crystal  space group  system  functional  remark  result
Ni(dmap)2 adsorbed on Al/Ni-terminated NiAl(110) precovered with 21.9 Ni per nm²  -  1.64 nm² cell, dmap: 1-dimethylamino-2-propoxide  optB88-vdW//rev-vdW-DF2  the same calculation in rev-vdW-DF2 missed its lab check on clean surfaces; it binds differently on the clean surface  weakening of adsorption relative to the clean surface (positive if weaker) -0.69 eV
monoclinic ZrO2  P21/c  Mg on Zr's site next to a vacancy of O, charge -2, on the O site with 4 Zr at 2.15 to 2.27 Å  r²SCAN  such values missed their lab check, which had only other elements  initial-state chemical shift of the Zr 3d binding energy with respect to the defect-free host, averaged over 2 atoms located 2.7 Å from the center of the defect -0.88 eV; Zr 3d XPS binding energy shift from the pristine host (initial-state approximation, one atom 3.0 Å away from the defect center) -0.66 eV; Zr 3d XPS binding energy shift from the pristine host (initial-state approximation, one atom 3.3 Å away from the defect center) -0.50 eV
Ru(0001), with a quarter layer of O in hcp hollows (2×2)  -  C atom (bonded to N and 3 C; one of 2 alike) of intact adsorbed SiH2(NHtBu)2, coverage 0.57 per nm²  RPBE ΔSCF on r2SCAN+rVV10 geometries  its lab check passed, but had no case like this; at best metastable, as a reacted form is lower  C 1s BE (vs. E_F, one-point calibration to experiment) 285.81 eV
H(ads) on CoSi2(111) (Si termination, N precoverage 5.4 nm⁻²)  -  1.12 nm² surface supercell  rev-vdW-DF2  the surface itself rearranges; the layer rearranges into a lower form than its reference; may include a further rebuilding of the surface; the layer is metastable  d(H_ads–Co_surf), shortest 1.60 angstrom; d(H_ads–Si_surf), shortest 1.74 angstrom
reaction Ni(EtCp)2* + H* → Ni(EtCp)* + EtCpH* on Ni/Si-terminated NiSi(111) precovered with 2.6 H per nm²  -  1.54 nm² cell, EtCpH: 1-ethylcyclopentadiene  rev-vdW-DF2  this method missed its lab check on clean surfaces' barriers; the layer rearranges into a higher form than its reference, and a lower one may exist; the barrier may be too low, as DFT didn't follow the whole path; DFT didn't follow the whole path; the saddle is mainly another motion than the bond's breaking  activation energy relative to the separately adsorbed reactants 1.14 eV
diamond cubic Si  Fd-3m  S on Si's site next to Zn on Si's site, charge +1, spin 1/2, about Cs symmetry, nucleus: Si with 4 Si at 2.36 to 2.37 Å, 3.83 Å from the atom with the most spin, mean of 2 alike  PBEsol on HSE06 geometries  probably depends on the cell's size; the isotropic part lacks core polarization  isotropic HFCC of ²⁹Si -6.54 MHz; A_dip(²⁹Si) (A∥ = A_iso + 2A_dip) -3.30 MHz
single Ga atom adsorbed on clean InP(110)  -  -  transition-state theory on PBEsol with r2SCAN+rVV10's prefactor  the same calculation in r2SCAN+rVV10 missed its lab check on barriers  per-path rate constant for hopping in the direction with the second-lowest barrier at 25 °C 540 s⁻¹; per-path rate constant for hopping in the direction with the second-lowest barrier at 100 °C 44000 s⁻¹; per-path rate constant for hopping in the direction with the second-lowest barrier at 250 °C 6.7e+06 s⁻¹; per-path rate constant for hopping in the direction with the second-lowest barrier at 400 °C 1.1e+08 s⁻¹
Ge-Si bond oxidation in an aqueous medium with H2O2 as the oxidizing agent (SiGe represented by a Ge(SiH3)(OH)2-SiH3 cluster)  -  stepwise oxidative pathway, 1 M etchant, 6 added explicit waters  LC-ωPBE-D3(BJ)/SMD//B3LYP-D4  this method missed its lab check; the change with temperature is unreliable; ωB97M-V's barriers for Ge and SiGe are far above those from measured etch rates  log10 of the Eyring rate constant per bond (s⁻¹) at 80 °C and 1 M etchant -4.3
aminated m-HfO2(001) bearing 3.8 μ-NH2 and 3.8 μ-OH per nm²  -  recoil ejection of Hf from the surface, Hf given 12.29 eV along the outward surface normal, 5 Hf-O and 1 Hf-N bonds to the rest of the surface, Δz = 2.15 Å below the highest atom, 1.06 nm² cell, 0 K, single run  r2SCAN molecular dynamics  may be off, as the trajectory didn't conserve energy well  potential energy change at 14.8 fs 1.89 eV; potential energy change at 31.3 fs 3.91 eV; potential energy change at 50.8 fs 5.76 eV; potential energy change at 76.3 fs 7.40 eV; potential energy change at 109.3 fs 8.40 eV; potential energy change at 154.3 fs 8.75 eV
fluorinated anatase TiO2(001), with 4.7 terminal F per nm²  -  recoil ejection of F from the surface, kick along the outward normal to the F atom, which has 1 F-Ti bond to the surface and is outermost, 1.28 nm² cell at 0 K  r2SCAN molecular dynamics  not checked against measurements; from the kinematics of one elastic head-on hit from behind, so not a sputtering threshold  minimum He projectile energy E_min for the threshold recoil 12.1 eV; minimum Ne projectile energy E_min for the threshold recoil 6.99 eV; minimum Ar projectile energy E_min for the threshold recoil 7.99 eV; minimum Kr projectile energy E_min for the threshold recoil 11.6 eV; minimum Xe projectile energy E_min for the threshold recoil 15.8 eV; electron energy E_e required to produce the threshold recoil in a head-on elastic collision 57.3 keV
(101) face of alpha-cristobalite SiO2 carrying 4.9 hydroxyls per square nanometre as single silanols  -  W atom (in Cl3H2NW; bonded to N and 3 Cl, and to 2 O of the surface) of the adsorbed product of the step O-WCl4* + NH3 → O-WCl3(NH2)* + HCl (earlier: WCl5 binds at O-H and loses Cl as HCl), surface coverage 0.61 nm⁻²  r2SCAN ΔSCF on r2SCAN+rVV10 geometries  its lab check passed, but had no case like this; its calibration, in a metal, may not carry over; the product may have lower forms; about the mean of a spin-split line; less sure for a transition metal in a compound  binding energy E_b of the tungsten 4f7/2 level with respect to the vacuum level of the surface without adsorbates (calibrated to one measured line) 40.62 eV
amorphous indium-zinc oxide (1:1 In:Zn)  -  O atom (bonded to 2 In and 2 Zn; 2.99 Å from the defect) at an O vacancy holding one H (charge +1; as H on metal; the missing O was bonded to 2 In and 2 Zn; nearest metals Zn at 1.9 Å, In at 2.1 Å, Zn at 2.6 Å, In at 3.0 Å and In at 3.6 Å)  r²SCAN  not checked against measurements; a learned potential made the glass; without the cell's charged background, about 0.2 eV higher per unit of positive charge; with the core hole its sign may differ  initial-state contribution to the O 1s binding energy shift from the average over O atoms in the defect-free film 0.26 eV; initial-state O 1s core-level shift (CLS) from the same atom's binding energy in the pristine structure 0.04 eV
amorphous gallium-zinc oxide (5:1 Ga:Zn)  -  O atom (bonded to 2 Ga and 2 Zn; 3.52 Å from the defect) at interstitial H (charge -1; as a hydroxyl; nearest metals Ga at 2.3 Å, Ga at 2.4 Å, Ga at 2.6 Å, Zn at 2.7 Å and Ga at 3.1 Å)  r²SCAN  not checked against measurements; a learned potential made the glass; metals trap two of the electrons; without the cell's charged background, about 0.2 eV higher per unit of positive charge; with the core hole its sign may differ  initial-state contribution to the O 1s binding energy shift from the average over O atoms in the defect-free film 0.36 eV; initial-state O 1s core-level shift (CLS) from the same atom's binding energy in the pristine structure -0.09 eV
amorphous Ta2O5 with 4.7 OH per nm²  -  surface Ta atom (bonded to 5 O, and to Cl of the adsorbate; 1.9 Å below the adsorbate-free surface's top heavy atom) beside reacted HCl (split into Cl (on Ta) and H (on O)), coverage 0.79 per nm²  r2SCAN on r2SCAN+rVV10 geometries  one small patch, and a learned potential made the glass; the surface is metastable, as it has a lower form; other products may be lower  Ta Bader charge (ground state) 2.91 e; Bader atomic charge q(Ta) in the core-hole final state, hole charge counted 2.77 e
cubic OsAl intermetallic  Pm-3m  suspended (111)-oriented film, 3.03 nm in thickness,, 35 atomic layers, symmetric Al termination  r²SCAN  not checked against measurements  formation energy per atom relative to the bulk compound at 0 K (chemical potential of excess atoms taken from aluminum metal) 0.124 eV/atom; surface energy per nominal area at 0 K (excess atoms referenced to Al metal) 2.23 J/m^2
amorphous indium-zinc oxide (1:2 In:Zn)  -  In atom (bonded to 6 O; 2.84 Å from the defect) at an O vacancy holding two H (charge 0; as two H on metals; the missing O was bonded to 1 In and 3 Zn; nearest metals Zn at 1.8 Å, In at 1.8 Å, Zn at 2.2 Å, Zn at 2.7 Å and In at 3.2 Å)  LAK on r2SCAN geometries  such values missed their lab check, which had only other elements; a learned potential made the glass  ¹¹⁵In quadrupole coupling C_Q (eQV_zz/h) 230 MHz
Pca2₁ Hf0.75Zr0.25O2 with 3.12% Ca on cation sites, compensated by vacancies on 1.56% of O sites  -  zero external stress, one Hf23Zr8CaO63 SQS supercell, one domain, index 1 for the long axis and 3 for the polar axis, pointing along P relative to fluorite  HSE  not checked against measurements  piezoelectric tensor component d33 -1.4 pm/V; piezoelectric tensor component d31 -3.3 pm/V; piezoelectric tensor component d32 -2.1 pm/V; piezoelectric tensor component d15 -3.3 pm/V; piezoelectric tensor component d24 5.7 pm/V; substrate-clamped piezoelectric response d33,f along c -2.92 pm/V
O vacancy occupied by a single H atom in amorphous In-Si-Zn-O (In:Si:Zn = 3:1:2)  -  site-averaged value  HSE06 (relaxed in HSE06)  a learned potential made the glass; not checked against measurements  ΔE per H for filling the vacancy from H2(g), q = 0 (empty) → +1 (filled), E_F = E_CBM (negative = favorable) -0.19 eV; ΔE per H for filling the vacancy from H2(g), q = +2 (empty) → +1 (filled), E_F = E_CBM (negative = favorable) -0.53 eV
adsorbate-free W(110)  -  surface W atom (bonded to H and 10 W, and to C of the adsorbate; level with the adsorbate-free surface's top heavy atom; one of 4 alike) beside the adsorbed product of the step AlMe2* → AlMe* + Me* (earlier: AlMe3 monomer dissociates at its bond to Me), surface coverage 0.88 nm⁻²  RPBE ΔSCF on r2SCAN+rVV10 geometries  its lab check passed, but had no case like this; the product may have lower forms  W 4f7/2 BE (vs. E_F, one-point calibration to experiment) 31.24 eV; W 4f7/2 chemical shift referenced to the substrate's own W 4f7/2 line -0.15 eV
an SnS-type monolayer of PbGeSSe (Ge and Se above, Pb and S below)  -  in a form with no polar shift, on the polar form's lattice  HSE06 on r2SCAN+rVV10 geometries  not checked against measurements  energy relative to the polar phase 114.50 meV per 4-atom cell
bixbyite La2O3  -  point defect Pt_La, substitutional on Wyckoff letter d (multiplicity 24), surrounded by 6 oxygen atoms averaging 2.45 Å away  DD-RSH-CAM  spin-orbit coupling matters here, and is left out; less sure for a partly filled d or f shell; r2SCAN misplaces the host's 4f levels; the host's gap may be too wide  (3+/2+) level relative to the valence band maximum 1.76 eV; (3+/2+) level's depth below the conduction band minimum 4.46 eV; (2+/1+) level relative to the valence band maximum 2.02 eV; (2+/1+) level's depth below the conduction band minimum 4.20 eV; (1+/0) level relative to the valence band maximum 2.34 eV; (1+/0) level's depth below the conduction band minimum 3.88 eV
reaction Co(Me-amd)2* → Co(CH3NC(CH3)NCH2)(Me-amd)* + H* on Co/Si-terminated CoSi(100) precovered with 2.6 N(CH3)2 per nm²  -  1.56 nm² cell, Me-amd: N,N'-dimethylacetamidinate  r2SCAN+rVV10//rev-vdW-DF2  the same calculation in rev-vdW-DF2 missed its lab check on clean surfaces' barriers; the slab's lower magnetic state isn't used; may be bound too weakly, as this method favours another spin  apparent activation barrier, referenced to the gas-phase reactant -1.96 eV
neutral aqueous hydrolysis of In(OH)2(H2O)–NHIn(OH)2(H2O) (a cluster mimicking InN) at the In–N bond  -  hydrolysis in pure H₂O, 3 explicit waters in addition to the reactants  PBE0-D3(BJ)/SMD//B3LYP-D4  this method missed its lab check; includes the metal's uptake of water; the metal may hold too few waters; forms with a further bridge, which can be much lower, were left out  Gibbs free energy of the reactant complex relative to the separated reactants at 25 °C -21.4 kJ/mol; TS ΔG relative to infinitely separated reactants, In-N cleavage and H transfer, 25 °C 29.7 kJ/mol; Gibbs free energy of the product complex relative to the separated reactants at 25 °C -33.1 kJ/mol
amorphous In-Ga-Zn oxide (In:Ga:Zn = 2:3:1)  -  In atom (with a share of the trapped electrons; neighbours O at 2.05, 2.13 and 2.18 Å; nearest metal Ga at 2.58 Å; 2.48 Å from the defect) at an O vacancy holding one H (charge -1; as H on metal; the missing O was bonded to 3 In; nearest metals In at 1.8 Å, In at 2.3 Å, In at 2.5 Å, Zn at 2.9 Å and Ga at 3.0 Å)  r2SCAN ΔSCF  not checked against measurements; a learned potential made the glass; metals trap two of the electrons, and in HSE06 such forms are almost never as stable as charge +1; without the cell's charged background, about 0.2 eV higher per unit of positive charge  E_B(In 3d) − ⟨E_B(In 3d, defect-free film)⟩ -0.48 eV